Computed values

GLLB-SC gives anti-Ruddlesden–Popper Ca4As2O (I4/mmm) (ε_biax = +1.5% in the (100) plane) a hole effective mass (harmonic mean over directions) of 0.419 m0.
TASK predicts that ordered Sr0.5Ca0.5Bi2O4 (Cm) (remark: doubtful) has a hole effective mass (harmonic mean over directions) of 2.099 m0.
r²SCAN predicts that Ga5AlP2Sb4 (C2) (-1.6% biaxial strain in the (001) plane) has a hole effective mass (harmonic mean over directions) of 0.155 m0, an E_strained − E_unstrained of 4.713 meV per atom and a mean in-plane normal stress in the tension-positive convention of -1.821 GPa.
GLLB-SC predicts that Cd2BeS2Se (Imm2) has a hole effective mass (harmonic mean over directions) of 0.412 m0.
r2SCAN-L predicts that chalcopyrite LiGaSe2 has a hole effective mass (harmonic mean over directions) of 0.512 m0.
LDA predicts that K2PbTa2O7 (I4/mmm) has a hole effective mass (harmonic mean over directions) of 1.040 m0, a G_VRH of 61.70 GPa, a VRH Young's modulus of 158.8 GPa, a c11 of 324.1 GPa and a c12 of 63.69 GPa.
rMS-RPBEl gives Sc2MoO6 (I-42m) a hole effective mass (harmonic mean over directions) of 2.045 m0.
GGA-PBEsol gives ordered RhSbSe0.25S0.75 (R3) a hole effective mass (harmonic mean over directions) of 0.381 m0.